[DFT-PBEsol] polar orthorhombic (Pca21) ZrO2 with Sr on 3.12% of the cation sites and compensating vacancies on 1.56% of the O sites, (111) film at 0% biaxial strain, one quasi-random Zr31SrO63 cell, single domain, axis 1 the long one and 3 along the polarization as counted from fluorite (remark: not checked against measurements): elastic constant C44 = 78 GPa, elastic constant C55 = 76 GPa, elastic constant C66 = 108 GPa
[DFT-r2SCAN] underdense amorphous InGaZnO4 of density 5.53 g/cm³, In atom (with a share of the trapped electrons; neighbours O at 2.07, 2.15, 2.25 and 2.50 Å; nearest metal In at 2.86 Å; 2.55 Å from the defect) at interstitial H (charge -1; as a hydroxyl; nearest metals Zn at 2.5 Å, Zn at 2.5 Å, In at 2.6 Å, Ga at 2.7 Å and Ga at 2.9 Å) (remark: such values missed their lab check, which had only other elements; a learned potential made the glass; metals trap two of the electrons, and in HSE06 such forms are almost never as stable as charge +1): quadrupole coupling C_Q of ¹¹⁵In = -344 MHz, field-gradient asymmetry η = 0.64
[optB86b-vdW] R-stacked bilayer MoS2 halfway between the AbA BcB and AbA CaC stackings, layers pressed together at 4 GPa, registry given from bottom to top, anions as capital letters (remark: not checked against measurements; sensitive to the choice of valence shells): energy (enthalpy) relative to AbA BcB stacking = 38.54 meV per unit cell, interlayer spacing between the facing atomic planes = 2.810 Å
[DD-PBE0 on HSE06 geometries] zinc-blende SiGe (F-43m), P on Ge's site next to a vacancy of Si, an ordered alloy, charge -2, spin 1/2, about Cs symmetry, nucleus: P with 3 Si at 2.30 Å, part of the defect, 3.66 Å from the atom with the most spin (remark: the isotropic part lacks core polarization): isotropic ³¹P hyperfine coupling a = -6.21 MHz, axial ³¹P hyperfine coupling b (A∥ = a + 2b) = -0.58 MHz
[r²SCAN+rVV10] bare, unpassivated (001) surface of the C54 polymorph of TiSi2, C atom (in C4F5; bonded to 2 C, and to Ti of the surface) of reacted octafluorocyclobutane (split into F (on Ti), C4F5 (on Ti) and 2 × F (on Si and Ti)), adsorbed at a surface density of 0.64 × 10¹⁴ per cm² (remark: the thin slab distorts; the surface is metastable, as it has a lower form; other products may be lower): shortest bond length C-C = 1.35 Å, longest bond length C-C = 1.53 Å, bond length C-Ti (to the surface) = 2.15 Å, height above the adsorbate-free surface's top heavy atom = 2.2 Å
[ωB97M-V without VV10//ωB97X-D3(BJ)] gaseous Ga(NEtMe)3, name: tris(ethylmethylamido)gallium (remark: not checked against measurements): mean static electronic polarizability = 25.1 Å³
[DFT-PBEsol] YRh2Si2 (I4/mmm), r2SCAN structure: product ρλ of resistivity and mean free path (constant mean free path, along a) = 18.6 ×10⁻¹⁶ Ω m², product ρλ of resistivity and mean free path (constant mean free path, along c) = 11.1 ×10⁻¹⁶ Ω m², product ρλ of resistivity and mean free path (constant mean free path, from the conductivity's mean over directions) = 15.2 ×10⁻¹⁶ Ω m²
[ωB97M-V//ωB97X-D3(BJ)] gaseous CF3CHO, name: trifluoroacetaldehyde: vertical ionization energy = 11.52 eV, adiabatic ionization energy = 11.02 eV, adiabatic electron affinity = 0.49 eV
[DFT-PBEsol] In at the coincidence interface of Cu(111) with bcc Ta(110), one solute atom per 0.78 nm², matched at 14:10 surface cells, rotated by 10.2°, Ta strained by 3.1% and -2.7% (remark: not checked against measurements; an idealized interface, with no sites tried inside the Ta): segregation energy from a substitutional site in bulk Cu (negative if bound) (most stable site) = -0.28 eV
[r²SCAN+rVV10] adsorbate-free Mo(110), surface Mo atom (bonded to H and 10 Mo; level with the adsorbate-free surface's top heavy atom; one of 2 alike) beside reacted BuSH (split into C4H9S (on Mo) and H (on Mo)), adsorbed at a surface density of 0.89 × 10¹⁴ per cm² (remark: other products may be lower): bond length Mo-H = 2.05 Å, shortest bond length Mo-Mo = 2.67 Å, longest bond length Mo-Mo = 3.14 Å
[binary-encounter-Bethe (BEB) theory on Hartree-Fock orbitals with an ωB97M-V threshold] gaseous ZnEt2(NMe3), name: diethyl(trimethylamine)zinc (remark: not checked against measurements): electron-impact ionization rate coefficient (Maxwellian electrons, kT = 2 eV) = 7.7e-16 m³/s, electron-impact ionization rate coefficient (Maxwellian electrons, kT = 3 eV) = 5.3e-15 m³/s, electron-impact ionization rate coefficient (Maxwellian electrons, kT = 5 eV) = 3.2e-14 m³/s, electron-impact ionization rate coefficient (Maxwellian electrons, kT = 10 eV) = 1.7e-13 m³/s
[LAK on r²SCAN geometries] a-Ga-Zn-O (cation ratio Ga:Zn = 1:5), Zn atom (neighbours O at 1.91, 1.95 and 1.95 Å; nearest metal Zn at 2.77 Å; 3.96 Å from the defect) at an O vacancy holding one H (charge 0; as H on metal; the missing O was bonded to 4 Zn; nearest metals Zn at 1.8 Å, Zn at 1.8 Å, Zn at 2.2 Å, Zn at 2.7 Å and Zn at 3.3 Å) (remark: not checked against measurements; a learned potential made the glass; it may ionize in a larger cell; the isotropic part lacks core polarization; this form is never the stable one in HSE06): isotropic ⁶⁷Zn hyperfine coupling = 174 MHz, principal ⁶⁷Zn hyperfine value (smallest in size) = 163 MHz, principal ⁶⁷Zn hyperfine value (middle in size) = 164 MHz, principal ⁶⁷Zn hyperfine value (largest in size) = 196 MHz
[harmonic transition-state theory on RPBE//rev-vdW-DF2] surface decomposition of C2H5* to C2H4* + H* on the Si termination of CoSi2(111) (remark: the barrier may be too low, as DFT didn't follow the whole path): log10 of the forward rate constant in s⁻¹ (200 °C) = -2.0, log10 of the forward rate constant in s⁻¹ (300 °C) = 0.5, log10 of the forward rate constant in s⁻¹ (400 °C) = 2.2, log10 of the backward rate constant in s⁻¹ (300 °C, per site at unit coverages) = 6.3
[transition-state theory on r²SCAN+rVV10] bare Ru(0001), tetrakis(tert-butoxo)hafnium adsorbed on a full inhibitor layer of butanal (bound by butanal → C4H7O* + ½ H2; 3.8 per nm²), 1.57 nm² cell, gas at 10 Pa (remark: not checked against measurements; with estimated vibrations): log10 of the equilibrium fractional coverage by the intact molecule, ignoring reactions (250 °C) = -7.2
[r²SCAN+rVV10] polar orthorhombic (Pca21) ZrO2 with Mg on 3.12% of the cation sites and compensating vacancies on 1.56% of the O sites, uniform cation-plane-crossing switching path through Pbcm (oxygen crosses), (111) film, ε_biax = +1%, one quasirandom Zr31MgO63 cell (remark: this method missed its lab check; real films switch at far lower fields): intrinsic coercive field from the path's steepest slope (forward) = 14.6 MV/cm, intrinsic coercive field from the path's steepest slope (backward) = 13.7 MV/cm
[RPBE//rev-vdW-DF2] the reaction CCHCHCO* → CHCHC* + CO* on Rh(111): activation barrier from the adsorbed reactant = 0.68 eV